WCl$_{5}$ adsorbed on monolayer WSe$_{2}$ (freestanding), coverage 0.66 per nm², intact | r²SCAN+rVV10 (remark: the gap nearly closes, so it's sensitive to the cell and method) | net QTAIM charge of the adsorbate -0.06 e | vacuum level shift upon adsorption -0.05 eV | absolute value of the Hirshfeld magnetic moment on the adsorbate 1.02 μ_B
the reactant complex of the gas-phase abstraction Ti(N(CH3)2)2Cl2 + O → Ti(CH3NCH2)(N(CH3)2)Cl2 + OH, triplet | PW6B95-D3(BJ)//ωB97X-D3(BJ) (remark: not checked against measurements) | ΔH(298 K) relative to separated reactants -302.1 kJ mol⁻¹
polar orthorhombic (Pca21) Hf0.5Zr0.5O2 with Er on 6.25% of the cation sites and compensating vacancies on 1.56% of the O sites, (111) film at -2% biaxial strain, one quasi-random Hf15Zr15Er2O63 cell, uniform polarization reversal with oxygen crossing the cation planes, through Pbcm | r²SCAN+rVV10 (remark: 4f levels left out) | transition-state cell volume normalised by the number of cation sites 32.53 Å³ | computed band gap (at the transition state) 3.75 eV
freestanding (110)-oriented rutile TiO$_{2}$ (P42/mnm) film 6 cation layers thick, 2×1 cell, bare, doped with 2 Al for Ti and 1 O vacancy per 38 Å² cell, dopants in the middle layers | one-shot HSE06 on r²SCAN+rVV10 orbitals and geometries (remark: not checked against measurements; the k-mesh can miss a band edge) | IP (surface with the higher vacuum level) 8.38 eV | ionisation energy on the lower-vacuum-level side 8.04 eV
gaseous MoCl(NCMe)2, name: bis(acetonitrile)chloromolybdenum | G0W0@ωB97X-D3(BJ)//ωB97X-D3(BJ) (remark: not checked against measurements) | negative of the energy of occupied level 19 relative to vacuum, counted from the highest, degenerate levels grouped 27.9 eV
entrance-channel complex of the gas-phase WCl$_{4}$F + HF → WCl$_{3}$F$_{2}$ + HCl protolysis, doublet | r²SCAN-D4//ωB97X-D3(BJ) (remark: not checked against measurements; strong spin-orbit coupling is left out) | ΔH(298 K) relative to separated reactants -31.5 kJ mol⁻¹
intermediate in the aqueous cleavage of the Si-N bond of Si(NH2)2(OH)-NHSiH3 (a cluster model of silicon nitride) by water, no further explicit waters, etchant at 1 mol/L, associative path; at this point: adduct | ωB97M-V/SMD//B3LYP-D4 | Si-N Wiberg bond order (bond to the leaving group) 0.71 | intrinsic atomic orbital (IAO) charge on the Si center 1.77 e | q$_{IAO}$(leaving N) -1.19 e
amorphous multicomponent oxide with In, Ga and Zn cations in a mole ratio of 5:1:6, O atom (bonded to 3 In and 1 Zn; 3.21 Å from the defect) at interstitial H (charge -1; as a hydroxyl; nearest metals Zn at 2.3 Å, In at 2.5 Å, Ga at 2.8 Å, In at 3.0 Å and Zn at 3.2 Å) | LAK on r²SCAN geometries (remark: such values missed their lab check; a learned potential made the glass; it may ionize in a larger cell; metals trap two of the electrons, and in HSE06 such forms are almost never as stable as charge +1; includes a lasting rearrangement of the glass) | C_Q (e²qQ/h) of ¹⁷O 2.25 MHz